According to r²SCAN+rVV10, wurtzite-structure ZnO containing 25 at.% sodium and 25 at.% gallium relative to total cations (relaxed lattice parameters and positions (zero stress), one Zn$_{24}$Na$_{12}$Ga$_{12}$O$_{48}$ SQS, no configurational averaging) (remark: not checked against measurements) has a lattice constant a of 3.299 Å and a lattice constant c of 5.230 Å.
At the rev-vdW-DF2 level, the reaction Co(cyclo[CCHCHCHCH])(Cp)* → Co(Cp)* + cyclo[CCHCHCHCH]* on Co/Si-terminated CoSi(100) (remark: this method puts whole depositions too far uphill) shows a reaction energy at infinite separation of the adsorbed species of -0.30 eV.
At the r2SCAN level, boron incorporated on the aluminum sublattice in yttrium aluminum garnet (Y$_{3}$Al$_{5}$O$_{12}$) (Wyckoff 24d, CN = 4 (O), d$_{avg}$ = 1.77 Å) (remark: this charge state isn't settled) shows a boron Bader net charge at a total defect charge of +2 of 2.43 e.
At the HSE06 ΔSCF on r²SCAN geometries level, an O atom (neighbours Ga at 1.85 Å (which has 4 O), Ga at 1.87 Å (4 O), In at 2.21 Å (5 O); 2.94 Å from the defect) at an O vacancy (charge 0; the missing O was bonded to 2 In and 1 Ga; nearest metals Ga at 1.8 Å, In at 1.8 Å, In at 2.7 Å, Ga at 2.9 Å and Zn at 3.3 Å) in amorphous InGaZnO4 of low density (5.53 g/cm³) (remark: not checked against measurements; a learned potential made the glass) shows an O 1s core-level binding energy shift relative to the O average in the defect-free film of 0.19 eV.